First-principles data

Compound	Space group	Functional	G [GPa]	Young's modulus (Y) [GPa]
Zr$_3$Ti$_2$Si$_3$	Fmm2	DFT-r2SCAN	76	191